Calculated properties

[PET-OMAD-S (machine-learned potential)] PdPt₃Si₄ (Pm): ΔH_f = -0.71 eV/atom
[rSCAN] 2H-SiC (P63mc), +1.5% biaxial strain in the (0001) plane, other dimensions held: computed smallest valence-to-conduction band gap at the same k-point = 4.285 eV [experiment: unstrained SiC (3C, F-43m): smallest direct gap = 6.0 eV (298 K)]
[MACE-MPA-0 (machine-learned potential)] Pb₂CGe (P4̄m2): second-order elastic constant C44 = 23.17 GPa, ν (Hill average) = 0.357, polycrystalline longitudinal elastic wave velocity v_l = 3.058 km/s, transverse acoustic velocity v_T in polycrystalline form = 1.442 km/s, Debye temperature from elastic constants = 165.3 K
[DFT-PBE] rock-salt NaH: computed energy band gap = 3.76 eV
[PET-OMat-S (machine-learned potential)] VIr₂RuO₈ (Cmm2) (remark: without LO-TO splitting): ω_max(Γ) = 701 cm⁻¹
[DFT-PBEsol] ordered Zr₀.₅Ti₀.₅SnSe₄, ultrathin sheet: mean nearest-neighbor separation = 2.597 Å, thickness t measured between outermost atomic centres = 3.201 Å, lattice parameter a = 6.442 Å, b-axis lattice constant = 7.500 Å, mean bond length between the Se site and its 3 nearest neighbours = 2.669 Å
[DFT-PBEsol] MgPbSeTe (R3m) (remark: without LO-TO splitting): ω_max(Γ) = 201 cm⁻¹
[DFT-PBEsol] AlBAs₂, ultrathin sheet: computed smallest valence-to-conduction band gap at the same k-point = 1.553 eV
[DFT-PBEsol] Al₆Cu₂Ru (I4/mmm), -1.5% (001) biaxial strain: density of states within about 0.2 eV of the Fermi energy = 0.390 states/eV per atom, avg. in-plane stress (+ = tension) = -2.397 GPa
[hybrid DFT (HSE06)] MnCdSe₂ (I4₁/amd): total magnetic moment per atom = 0.00 μ_B/atom
[DFT (r2SCAN)] Be₃BaO₄ (P6̄2c): average electron effective mass = 0.52 m_0
[HSEsol] AgCuAu₂Na₁₂O₈ (Amm2), -3% (001) biaxial strain: computed energy band gap = 3.03 eV